formula & symmetry & system & method & mean atomic volume [Å3/atom] \\
\hline
BiSb3SeTe5 & No. 8 & +2.4% biaxial strain parallel to (010) & PBE+D3(BJ) & 32 \\